{"compound": "model SiOCH: methylated a-SiO2, 2.8 Si-CH3 nm⁻², 1.4 OH nm⁻²", "system": "MoO2Cl2 adsorbed on a full inhibitor layer of acetylacetone (enol) (bound by Hacac + OH* → C5H7O2* + H2O; 0.7 per nm²), 1.45 nm² surface unit cell", "method": "transition-state theory on HSE06-D3(BJ)//r2SCAN+rVV10", "remark": "not checked against measurements; one patch of a glass that a learned potential made; the slab may have a lower form; with estimated vibrations", "log10 of the rate coefficient for molecular desorption in s⁻¹ at 250 °C": 11.4, "log10 of the rate coefficient for molecular desorption in s⁻¹ at 400 °C": 12.5, "log10 of the rate coefficient for molecular desorption in s⁻¹ at 550 °C": 13.2}